DFT results

a 5-atom Mn cluster on monolayer 1T-PtSe2, lowest form found, unreacted with the surface by rev-vdW-DF2 (remark: the same calculation in r2SCAN+rVV10 missed its lab check; rests on an intact structure that is metastable against reacting with the surface; a lower structure may have been missed; the flat form isn't level) -> cohesive energy per atom of the adsorbed cluster, including its bonding to the surface, vs. free atoms (positive = bound) 2.11 eV
chlorinated monoclinic-phase HfO₂(-111), 2.3 nm⁻² terminal Cl plus 6.9 nm⁻² bridging Cl, one impact of a neutral 25 eV Ar atom, incident along the surface normal, impact point 0.1 Å from the centre of the widest gap among the topmost atoms, path 0.14 Å from O at 0.6 Å below the top and 1.89 Å from Hf at 0.1 Å below the top, substrate at 0 K by r²SCAN molecular dynamics (remark: not checked against measurements; the total energy wasn't well conserved; one trajectory, not a mean) -> kinetic energy retained by the reflected argon 2.24 eV, energy ratio E1/E0 of the scattered Ar projectile 9.0 %
dissociation of adsorbed SiHCl₃ into adsorbed SiHCl₂ and Cl on F-covered, Si-terminated tetragonal WSi₂(112) (14.5 F nm⁻²), in-plane cell area 1.24 nm² by harmonic transition-state theory on rev-vdW-DF2 (remark: this method missed its lab check on clean surfaces' barriers; the surface itself rearranges; the layer rearranges into a lower form than its reference; the layer has a lower arrangement that the search missed; counts from the reactant's rearranged layer; the top may be too high, as its layer is in a higher form than the reactant's; may include a further rebuilding of the surface; only an estimate, as no saddle converged) -> log10 of the forward rate coefficient in s⁻¹ at 200 °C -11.7, log10 of the forward rate coefficient in s⁻¹ at 300 °C -7.5, log10 of the forward rate coefficient in s⁻¹ at 400 °C -4.6
hydroxylated hexagonal (wurtzite) ZnO(10-10) with terminal OH at 3.0, bridging OH at 3.0 and H₂O at 3.0 per nm², Cl atom (in Cl3Zr; bonded to Zr; accepting an H bond from O; one of 3 alike) of the adsorbed product of the step O-H* + ZrCl4 → O-ZrCl3* + HCl, θ = 0.75 nm⁻² by HSE06 ΔSCF on r²SCAN+rVV10 geometries (remark: its lab check passed, but had no case like this; the product may have lower forms) -> Cl 2p3/2 binding energy (referenced to the vacuum level of the adsorbate-free surface, calibrated to one measured line) 203.09 eV
otherwise adsorbate-free Ge(001)-(2×1), reaction GaCH3* → Ga* + CH3* (decomposition of an adsorbed fragment; the group's CH3 moves to a surface Ge atom that is three or more bonds from its site) bridging neighbouring atoms of two dimers in one row (Ge and Ge), A = 2.56 nm² per surface cell by transition-state theory on rev-vdW-DF2//r²SCAN+rVV10 (remark: r2SCAN+rVV10 missed its lab check on barriers) -> base-10 logarithm of the barrier-crossing rate constant in s⁻¹ at 300 °C 7.7, base-10 logarithm of the barrier-crossing rate constant in s⁻¹ at 400 °C 8.4, base-10 logarithm of the barrier-crossing rate constant in s⁻¹ at 500 °C 8.9
hexagonal La₂O₃(0001) hydroxylated to 10.0 OH/nm², reaction OH* + EtSH → SEt* + H2O (surface group's replacement), A = 1.20 nm² per surface cell by r²SCAN+rVV10 (remark: not checked against measurements; a barrierless path may exist; a higher saddle may lie on the way; a lower path may exist; the product isn't quite the equation's; the saddle covers only a later part of the step; the saddle covers only part of the step) -> reverse reaction barrier measured from an intermediate 0.06 eV
gas-phase dissociative electron attachment e⁻ + NbF4(NEtMe) → NbF3(NEtMe)⁻ + F by r²SCAN-D4//ωB97X-D3(BJ) (remark: not checked against measurements) -> thermodynamic threshold (T = 0 K) 4.86 eV
baddeleyite (ZrO₂), Cl–Nb complex (ClO–NbZr), S = 1/2 center of charge -1 and roughly C1 symmetry, on the O site coordinated by 3 Zr at 2.09 Å on average by r²SCAN on HSE06 geometries -> spin population summed over all Cl atoms 0.03 electrons, spin population summed over all Nb atoms 0.82 electrons, spin population summed over all O atoms 0.18 electrons, spin population summed over all Zr atoms -0.03 electrons
amorphous In-Zn oxide (In:Zn = 1:3), O atom (bonded to 2 In and 1 Zn; 2.54 Å from the defect) at interstitial H (charge -1; as H on metal; nearest metals Zn at 1.6 Å, In at 1.9 Å, Zn at 2.7 Å, Zn at 3.0 Å and Zn at 3.1 Å) by LAK on r²SCAN geometries (remark: such values missed their lab check; a learned potential made the glass; usually not the lowest form at this charge) -> ¹⁷O C_Q 4.77 MHz
amorphous gallium-zinc oxide (1:1 Ga:Zn), Ga atom (bonded to 4 O; 3.55 Å from the defect) at interstitial H (charge -1; as H on metal; nearest metals Zn at 1.7 Å, Zn at 1.7 Å, Ga at 3.1 Å, Ga at 3.2 Å and Ga at 3.4 Å) by r2SCAN meta-GGA (remark: not checked against measurements; a learned potential made the glass; usually not the lowest form at this charge; without the cell's charged background, about 0.2 eV higher per unit of positive charge; with the core hole its sign may differ) -> initial-state Ga 1s core-level binding energy shift relative to the Ga average in the defect-free film -0.03 eV, initial-state Ga 1s core-level binding energy shift relative to the same atom in the defect-free structure -0.05 eV
TiAlN₂ (I4₁/amd), V_Ti–He complex by PBEsol on rescaled r²SCAN geometries (remark: not checked against measurements; the lone vacancy reconstructs, with one Al atom moved from its own site to a site of Ti) -> log10 of the vacancy concentration per host atom required to trap 50% of the He at 100 °C -53.6, log10 of the vacancy concentration per host atom required to trap 50% of the He at 400 °C -29.8, log10 of the vacancy concentration per host atom required to trap 50% of the He at 800 °C -18.8
amorphous InGaZnO₄ with a surface OH density of 6.9 nm⁻², surface Ga atom (bonded to 4 O, and to N of the adsorbate; 1.0 Å below the adsorbate-free surface's top heavy atom) beside the adsorbed product of the step O-Hf(NMe2)3* + H2O → O-Hf(NMe2)2(OH)* + HNMe2 (earlier: Hf(NMe2)4 binds at O-H and loses NMe2 as HNMe2), θ = 0.86 nm⁻² by r²SCAN ΔSCF on r²SCAN+rVV10 geometries (remark: its lab check passed, but had no case like this; one small patch, and a learned potential made the glass; the surface is metastable, as it has a lower form; its calibration, in a metal, may not carry over; the product may have lower forms) -> Ga 2p3/2 binding energy (referenced to the vacuum level of the adsorbate-free surface, calibrated to one measured line) 1121.82 eV